compound  symmetry  system  functional  remark  result
Ta6Ru7  R-3m  (10-11) surface, 8.7 Å film  HSE06  doubtful: it includes the strain energy of another functional's geometry  surface energy 2.59 J/m^2
B8 AlP  -  Al-site Au (AuAl), substitution level 1/18  r2SCAN  -  electronic DOS in a window of about ±0.4 eV centered on the Fermi energy 0.185 states/eV per atom